{"formula": "Ta2NbC3", "sg": "Cmcm", "case": "(001) surface, 8.9 Å film", "xc": "DFT-LDA", "remark": "doubtful: it includes the strain energy of another functional's geometry", "surface energy σ [J m⁻²]": 2.1}
{"formula": "HgNaSe", "sg": "C2/m", "case": "(010) facet, 8.0 Å thick layer", "xc": "DFT-LDA", "remark": "doubtful: it includes the strain energy of another functional's geometry", "surface energy σ [J m⁻²]": 0.3}
{"formula": "NbMnIrAl", "sg": "F-43m", "case": "(110) surface, 10.7 Å film", "xc": "HISS", "remark": "doubtful: it includes the strain energy of another functional's geometry", "surface energy σ [J m⁻²]": 1.7}
{"formula": "HfTiMo2N4", "sg": "C2/m", "case": "(010) surface, 4.3 Å film", "xc": "DFT-LDA", "remark": "doubtful: it includes the strain energy of another functional's geometry", "surface energy σ [J m⁻²]": 3.0}
{"formula": "TaCr2MnO8", "sg": "Cmmm", "case": "(010) facet, 9.6 Å thick layer", "xc": "r2SCAN meta-GGA", "remark": "not the ground state", "surface energy σ [J m⁻²]": 1.0}
{"formula": "Zr2N", "sg": "I41/amd", "case": "(001) facet, 4.8 Å thick layer", "xc": "MS1", "remark": "doubtful: it includes the strain energy of another functional's geometry", "surface energy σ [J m⁻²]": 1.6}
{"formula": "Li2ZnSiS4", "sg": "I-4", "case": "(100) surface, 11.1 Å film", "xc": "GGA-PBEsol", "surface energy σ [J m⁻²]": 0.6}
{"formula": "Pd2TeSe6", "sg": "P-31m", "case": "(0001) facet, 19.4 Å thick layer", "xc": "DFT-LDA", "remark": "doubtful: it includes the strain energy of another functional's geometry", "surface energy σ [J m⁻²]": 0.4}